Calculated properties

Calculations on Nb4Al (space group Fmmm) with DFT-r2SCAN yield a bare plasma frequency ωpl of 5.98 eV, a Fermi velocity vF (rms) of 5.33 ×10⁵ m/s, a figure of merit ρ0λ of 7.98 ×10⁻¹⁶ Ω m², a minimum unscreened plasma frequency of 3.72 eV, a highest plasma frequency ωp in any direction of 7.37 eV and an electrical resistivity times electron mean free path (ρ·λ) for transport along the best axis of 5.32 ×10⁻¹⁶ Ω m².
With DFT-r2SCAN, we obtain for Al3Au3Y (space group P21/m) a bare plasma frequency ωpl of 4.30 eV, a Fermi velocity vF (rms) of 6.16 ×10⁵ m/s, a figure of merit ρ0λ of 17.8 ×10⁻¹⁶ Ω m², a minimum unscreened plasma frequency of 2.94 eV, a highest plasma frequency ωp in any direction of 5.95 eV and an electrical resistivity times electron mean free path (ρ·λ) for transport along the best axis of 9.39 ×10⁻¹⁶ Ω m².
Calculations on Al2PdIr2CoTi2 (space group P-4m2) with DFT-r2SCAN yield a bare plasma frequency ωpl of 3.52 eV, a Fermi velocity vF (rms) of 3.90 ×10⁵ m/s, a figure of merit ρ0λ of 15.7 ×10⁻¹⁶ Ω m², a minimum unscreened plasma frequency of 3.37 eV, a highest plasma frequency ωp in any direction of 3.80 eV and an electrical resistivity times electron mean free path (ρ·λ) for transport along the best axis of 14.4 ×10⁻¹⁶ Ω m².
With DFT-r2SCAN, we obtain for L10 NiCu (space group P4/mmm) a bare plasma frequency ωpl of 6.41 eV, a Fermi velocity vF (rms) of 4.44 ×10⁵ m/s, a figure of merit ρ0λ of 6.21 ×10⁻¹⁶ Ω m², a minimum unscreened plasma frequency of 6.17 eV, a highest plasma frequency ωp in any direction of 6.53 eV and an electrical resistivity times electron mean free path (ρ·λ) for transport along the best axis of 5.81 ×10⁻¹⁶ Ω m².